crystal	theory	work of separation [J/m²]	shortest distance across [Å]	interface dipole [eV]
cubic lanthanum oxide (110) on lithium cobalt oxide (10-14)	r2SCAN+rVV10	1.12	1.94	-1.70